First-principles data

a-InGaZnO4, O atom (bonded to 1 In and 2 Ga; 3.39 Å from the defect) at interstitial H (charge -1; as H on metal; nearest metals In at 1.7 Å, Ga at 1.9 Å, Ga at 2.9 Å, In at 3.4 Å and In at 3.5 Å)
functional: r²SCAN
remark: not checked against measurements; a learned potential made the glass; usually not the lowest form at this charge; without the cell's charged background, about 0.2 eV higher per unit of positive charge; with the core hole its sign may differ
ΔE_B(O 1s, initial state) with respect to the pristine-film O average: -0.64 eV
initial-state ΔBE(O 1s) vs. the same atom without the defect: -0.09 eV